Computed values

Formula  Case  Theory  Remark  Gain of s electrons in the atom's sphere (relative to the same atom without the defect)
a-In–Ga–Zn–O with cation ratio In:Ga:Zn = 5:1:3  Ga atom (with a share of the trapped electrons; neighbours O at 1.95, 1.98, 2.05 and 2.15 Å; nearest metal Zn at 2.75 Å; 1.56 Å from the defect) at an O vacancy with one H 3.0 Å away (charge -1; as H on metal; the missing O was bonded to 1 Ga and 2 Zn; the metals nearest to the vacant site are Ga at 1.6 Å, Zn at 1.7 Å, Zn at 2.0 Å, Zn at 3.0 Å and Zn at 3.2 Å)  r²SCAN  a learned potential made the glass; it may ionize in a larger cell; metals trap two of the electrons, and in HSE06 such forms are almost never as stable as charge +1  0.10